| crystal | system | method | remark | minimum bond distance r_min(Sb–N) [Å] | d_max(Sb–N) [Å] | distance from adsorbate Sb to the bonded surface O atom [Å] | vertical distance above the highest heavy atom of the adsorbate-free surface [Å] |
|---|---|---|---|---|---|---|---|
| low-cristobalite SiO2 (101) facet terminated by single silanols at 4.9/nm² | Sb atom (in C6H19N3Sb; bonded to 3 N, and to O of the surface) of reacted Sb(NMe2)3 (turned into C6H19N3Sb (with H from the slab, on O)), coverage 0.61 per nm² | r2SCAN+rVV10 | other products may be lower | 2.09 | 2.33 | 2.16 | 2.0 |